Computed values

DFT-r2SCAN gives a Zn atom (bonded to 4 O at 1.90 to 2.02 Å) in amorphous InGaZnO4 of low density (5.24 g/cm³) (defect-free, quenched sample 7) (remark: such values missed their lab check; a learned potential made the glass) a nuclear quadrupole coupling constant C_Q of ⁶⁷Zn of 18.1 MHz and an EFG asymmetry parameter η of 0.24.